the gas-phase dissociative electron attachment e⁻ + iPr → C3H6 + H⁻ (parent molecule: isopropyl radical) was studied in r2SCAN-D4//ωB97X-D3(BJ) (remark: not checked against measurements), where its thermochemical onset at 0 K equals 1.08 eV.

Within r2SCAN+rVV10//rev-vdW-DF2, *CH3OH → *CH2OH + *H on Al3Ti(110) (Al-terminated) (remark: the same calculation in rev-vdW-DF2 missed its lab check) is found to have a forward activation barrier from the adsorbed reactant of 1.74 eV and an Ea,app (from the gas-phase reactant) of 0.96 eV.

Within rev-vdW-DF2, the reaction Ru(chd)(CO)3* → Ru(CO)3* + chd* on Ru(0001) precovered with 5.0 O per nm² (1.59 nm² cell, chd: 1,3-cyclohexadiene) (remark: this method missed its lab check on clean surfaces' barriers; the path may rise further; any barrier to entering the layer is left out; only an estimate, as no saddle converged) is found to have an Ea,app (from the gas-phase reactant) of -0.04 eV.

Within harmonic transition-state theory on rev-vdW-DF2, decomposition of adsorbed CF3C(O)2CHC(CF3)O to adsorbed CHC(CF3)O and adsorbed CF3C(O)O on the Ir(111) surface (remark: this method missed its lab check on barriers) is found to have a log10 kf(200 °C) in s⁻¹ of 11.5, a log10 kf(300 °C) in s⁻¹ of 11.8, a log10 kf(400 °C) in s⁻¹ of 12.0 and a base-10 logarithm of the per-site reverse rate constant in s⁻¹ at 300 °C and unit coverages of 2.7.

Within a collision-limit estimate on ωB97M(2)//PBE0-D3(BJ), the gas-phase reaction Te(iBu)Cl → TeCl + iBu (remark: not checked against measurements; spin-orbit coupling is treated only roughly) is found to have a common logarithm of an upper bound on the high-pressure-limit rate constant in s⁻¹ at 200 °C of -6.3, a common logarithm of an upper bound on the high-pressure-limit rate constant in s⁻¹ at 300 °C of -1.9 and a common logarithm of an upper bound on the high-pressure-limit rate constant in s⁻¹ at 400 °C of 1.2.

Within ωB97M-V//r2SCAN+rVV10, EtOH adsorbed on hydroxylated bixbyite In2O3(111), with 3.4 bridging OH per nm² (coverage 0.56 per nm², intact) (remark: not checked against measurements) is found to have an adsorption energy E_ads (negative = exothermic) of -1.24 eV.

rock-salt LuBi (Fm-3m, no. 225) (r²SCAN geometry) was studied in r2SCAN meta-GGA (remark: without dispersion, so weakly bound layers or chains may lie too far apart), where its G/A (ballistic) across (001) equals 0.0992 ×10¹⁵ S/m², its G/A (ballistic) across (110) equals 0.102 ×10¹⁵ S/m² and its G/A (ballistic) across (111) equals 0.104 ×10¹⁵ S/m².

an isolated neutral Mg–W atom pair (state: lowest found, ratio: interaction energy / unscreened nuclear repulsion energy) was studied in scalar-relativistic r2SCAN (remark: not checked against measurements; lacks spin-orbit coupling, which matters here), where its screening function at an interatomic distance of 2.6 Å equals -0.000145.

the gas-phase dissociation NbF3Cl2 → NbF3Cl + Cl was studied in B2GP-PLYP-D3(BJ)//ωB97X-D3(BJ) (remark: not checked against measurements), where its ΔE_diss(0 K) equals 3.50 eV.

The O atom (of those within 4 Å) whose 1s level changes most at an O vacancy holding one H (charge +1) in amorphous In-Zn oxide (In:Zn = 1:1) was studied in r2SCAN ΔSCF (remark: not checked against measurements; a learned potential made the glass; without the cell's charged background, about 0.2 eV higher per unit of positive charge; some sites include a lasting rearrangement of the glass), where its mean O 1s core-level binding-energy shift over 12 sites (relative to the O mean in the defect-free film) equals 0.04 eV, its O 1s core-level binding energy shift relative to the O average in the defect-free film (minimum over 12 sites) equals -0.44 eV, its XPS binding-energy shift of O 1s from the oxygen average in the defect-free film (highest value among 12 sites) equals 0.32 eV, its average O 1s BE shift for the 4 sites with 2 In and 2 Zn nearest neighbors (vs. the O mean in the defect-free film) equals 0.07 eV and its average O 1s BE shift for the 4 sites with 3 In and 1 Zn nearest neighbors (vs. the O mean in the defect-free film) equals 0.19 eV.

Within transition-state theory on optB88-vdW//r2SCAN+rVV10, (cyclopentadienyl)tris(dimethylamido)hafnium adsorbed on β-Si3N4(0001) with mixed OH/NH termination (6.0 and 6.0 groups per nm², respectively) (lateral cell area: 1.50 nm²) (remark: not checked against measurements; the slab has a lower form) is found to have an activation energy of non-dissociative desorption at 250 °C (Arrhenius) of 0.78 eV, a base-10 logarithm of the rate constant for desorption of the intact molecule in s⁻¹ at 150 °C of 9.7, a base-10 logarithm of the rate constant for desorption of the intact molecule in s⁻¹ at 250 °C of 11.5 and a base-10 logarithm of the rate constant for desorption of the intact molecule in s⁻¹ at 350 °C of 12.7.

atomic iodine adsorbed on Si-terminated TaSi2(10-12) was studied in detailed balance with unit sticking on optB88-vdW//rev-vdW-DF2 (remark: the same calculation in rev-vdW-DF2 missed its lab check on binding energies; the surface itself rearranges), where its log₁₀ of the desorption rate coefficient in s⁻¹ at 200 °C equals -14.6, its log₁₀ of the desorption rate coefficient in s⁻¹ at 300 °C equals -9.6 and its log₁₀ of the desorption rate coefficient in s⁻¹ at 400 °C equals -6.0.